Calculated properties

Task: estimate the r2SCAN+SOC result for a (100) slab of TiTa (space group Cmmm) (film thickness 4.6 Å).
Answer: work function Φ 4.5 eV

Task: estimate the r2SCAN+rVV10 result for the $\mathrm{Sb_{Fe}}$ defect in Fe$_2$O$_3$ (space group R-3c) (substituted fraction x = 1/16) (remark: doubtful: the cells may be in different spin or electronic states, so their differences needn't come from the stated change).
Answer: substitutional energy -0.3 eV

Q: What does HSE06 give for a (11-20) slab of ordered Cd$_{0.8}$Zn$_{0.2}$O (space group R3m) (film thickness 3.5 Å)?
A: The E$_{vac}$ − E$_{VBM}$ is 6.0 eV.

Task: estimate the r2SCAN result for Pb$_3$STe$_2$ (space group C2/m).
Answer: Hill shear modulus 27.07 GPa, E$_{Hill}$ 68.02 GPa, Poisson's ratio (Voigt–Reuss–Hill average) 0.256, aggregate compressional wave velocity V$_P$ 3.237 km/s, transverse elastic wave velocity in the polycrystal 1.853 km/s and Debye temperature Θ$_D$ from the average sound velocity 193.2 K

Q: What does PBEsol give for the neutral $\mathrm{H_{i}}$ defect in ZrNbN$_2$ (space group P6$_3$mc) (32 atoms per supercell, pure elements as reference) (remark: doubtful)?
A: The E$_f$ is 1.1 eV.

Task: estimate the HSE06 result for the neutral $\mathrm{v_{Ge}}$ defect in ordered V$_3$Sn$_{0.5}$Ge$_{0.5}$ (space group Pm-3) (32 atoms per supercell, pure elements as reference) (remark: doubtful: it includes the strain energy of another functional's geometry).
Answer: E$_f$ 5.5 eV

Q: What does r2SCAN-L give for the $\mathrm{Lu_{U}}$ defect in UNi$_4$Zn (space group F-43m) (substituted fraction x = 1/4)?
A: The density of states N(E) averaged over approximately E$_F$ ± 0.4 eV is 1.093 states/eV per atom.

Q: What does PBEsol give for the neutral $\mathrm{V_{Zr}}$ defect in Zr$_4$IrGa (space group I422) (24 atoms per supercell, pure elements as reference)?
A: The E$_f$ is 3.2 eV.

Task: estimate the r2SCAN result for the neutral $\mathrm{C_{i}}$ defect in Re$_4$Al$_{11}$ (space group P-1) (30-atom supercell).
Answer: largest displacement of a host atom 0.297 Å

Q: What does PBEsol give for Mn$_6$GeGa (space group Amm2)?
A: The density of states N(E) averaged over approximately E$_F$ ± 0.4 eV is 1.179 states/eV per atom, the spin polarization P close to the Fermi level is 31.91 % and the highest spin moment of any atom is 1.616 μ_B.

Task: estimate the PBEsol result for the (110) surface of ZrMoO4 (space group I41/amd) (8.8 Å film).
Answer: E$_{vac}$ − E$_{VBM}$ 3.8 eV

Q: What does r2SCAN+rVV10 give for Si substituting for Ga (site 1 of 3) in MnGa (space group R-3m) (1 in 13) (remark: doubtful)?
A: The total spin moment per cell is 34.82 μ_B.

Q: What does r2SCAN give for a film, in (110) orientation, of VO$_2$ (thickness of about 13 Å, with substitution of the outermost O by Se)?
A: The density of states N(E) averaged over approximately E$_F$ ± 0.2 eV is 0.341 states/eV per atom, the spin polarization P close to the Fermi level is 92.41 % and the highest spin moment of any atom is 1.199 μ_B.

Task: estimate the r2SCAN result for the $\mathrm{Mn_{B}}$ defect in c-BAs (substituted fraction x = 1/27).
Answer: total spin moment per cell 4 μ_B and highest spin moment of any atom 3.533 μ_B

Task: estimate the PBEsol result for the $\mathrm{Pd_{Mg}}$ defect in MgAl$_2$O$_4$ (space group I4$_1$/amd) (substituted fraction x = 1/4).
Answer: substitutional energy 7.4 eV

Q: What does rev-vdW-DF2 give for Ta$_2$W$_4$PS$_9$Se$_2$ (space group P1) (large pair separation)?
A: The density of states N(E) averaged over approximately E$_F$ ± 0.4 eV is 0.444 states/eV per atom.

Task: estimate the r2SCAN result for a film, in (11-20) orientation, of Pt$_2$Zn$_4$AlSi (thickness ≈ 10 Å, indices referred to the ordered cell, Ni substituted for the outermost Pt).
Answer: density of states N(E) averaged over approximately E$_F$ ± 0.2 eV 0.283 states/eV per atom

Q: What does HSE06 give for the neutral $\mathrm{V_{Cd}}$ defect (site 6 of 6) in Cd$_6$S$_2$SeTe$_3$ (space group P3m1) (36 atoms per supercell, pure elements as reference) (remark: doubtful: it includes the strain energy of another functional's geometry)?
A: The E$_f$ is 3.8 eV.

Task: estimate the HSE06 result for the $\mathrm{Al_{Zn}}$ defect (site 1 of 2) in Ca$_2$Zn$_3$ (space group Immm) (16.7% Al-doped).
Answer: density of states N(E) averaged over approximately E$_F$ ± 0.4 eV 0.396 states/eV per atom

Q: What does MACE-MPA-0 (machine-learned potential) give for TaNiSi (space group R-3m)?
A: The E$_{form}$ is -0.1 eV atom⁻¹.

Q: What does vdW-DF-C09 give for a (11-20) slab of Co$_3$Ni (space group R-3m) (film thickness 4.9 Å)?
A: The work function Φ is 4.3 eV.

Q: What does mBEEF give for a (001) slab of ScHfNi (space group Pnma) (film thickness 3.8 Å) (remark: doubtful: it includes the strain energy of another functional's geometry)?
A: The surface energy per unit area is 1.6 J/m2.

Q: What does LDA give for the $\mathrm{Ni_{As}}$ defect in Sc$_4$AsTe$_3$ (space group Cmmm) (substituted fraction x = 1/4) (remark: doubtful: it includes the strain energy of another functional's geometry)?
A: The substitutional energy is 2.6 eV.

Task: estimate the HSE06 result for the (100) surface of InGa4AsSb4 (space group Imm2) (8.7 Å film).
Answer: calculated E$_{gap}$ 1.3 eV

Task: estimate the PBEsol result for a (001) slab of BaAg$_2$GeS$_4$ (space group I222) (film thickness 8.0 Å).
Answer: surface energy per unit area 0.3 J/m2

Task: estimate the PBEsol result for Au$_2$Ag$_3$ (space group R-3m).
Answer: E$_{form}$ 0.0 eV atom⁻¹

Task: estimate the HISS result for a (110) slab of SrMg$_4$ (space group I4/m) (film thickness 10.2 Å).
Answer: work function Φ 3.7 eV

Task: estimate the rVV10 result for the neutral $\mathrm{Li_{i}}$ defect in CaSb$_2$O$_4$ (space group C2/m) (28 atoms per supercell, pure elements as reference).
Answer: E$_f$ -0.3 eV

Q: What does mTASK give for a (001) slab of LaVO$_4$ (space group I4$_1$/a) (film thickness 11.9 Å)?
A: The E$_{vac}$ − E$_{VBM}$ is 6.9 eV.

Task: estimate the HSE06+D3(BJ) result for a 2D sheet of PbMn$_2$Br$_6$ (space group C2/m) (layer number N = 1).
Answer: highest spin moment of any atom 4.664 μ_B

Q: What does r2SCAN give for ordered InTe$_{0.5}$S$_{0.5}$ (space group Pmn2$_1$) (remark: doubtful: it relaxed to a cell whose proportions differ from the given one's by over 8%)?
A: The mean atomic volume is 30 Å³/atom.

Q: What does LDA give for the $\mathrm{Bi_{Se}}$ defect (site 2 of 3) in ordered HfSe$_{1.5}$Te$_{0.5}$ (space group Pm) (substituted fraction x = 1/12) (remark: doubtful: it includes the strain energy of another functional's geometry)?
A: The substitutional energy is 2.6 eV.